Calculated properties

The (100) face of YNi2Si2 in I4/mmm (film thickness 7.9 Å) was studied in PBE, where its density of states within about 0.2 eV of the Fermi energy equals 0.668 states/eV per atom.

Within PBEsol, the Cu_Pt defect in PtPdSi2 in Pmc21 (1 in every 8 substituted) is found to have a density of states within about 0.4 eV of the Fermi energy of 0.266 states/eV per atom.

Within PBE, the neutral V_Ge defect in GeSi2O6 in C2 (simulation box of 36 atoms) is found to have an average outward displacement of the defect's nearest neighbors of 0.002 Å and a max. displacement of host atoms of 0.155 Å.

The (10-10) face of HfTi2N3 in P-3m1 (film thickness 5.4 Å) was studied in PBE, where its avg. NN distance r_NN equals 1.958 Å, its slab thickness between the outermost nuclei equals 4.178 Å and its minimum atomic pair distance r_min equals 1.917 Å.

MgCuAl2 in Cmcm was studied in PW91, where its density of states within about 0.4 eV of the Fermi energy equals 0.255 states/eV per atom.

The neutral V_Al defect in aluminum nitride (AlN) (48-atom supercell at +2.4% (0001) epitaxial strain) was studied in PBE+D3(BJ), where its total spin moment m_s of the cell equals 3 μ_B and its highest spin magnetic moment among all atomic sites equals 0.416 μ_B.

The Sn_Al defect in SrAl2Si2 in P-3m1 (1 in every 12 substituted) was studied in LAK (remark: doubtful: it includes the strain energy of another functional's geometry), where its energy of substitution equals 1.21 eV.

MoSeTe in P63mc was studied in LDA, where its ΔE_f equals -0.42 eV/atom.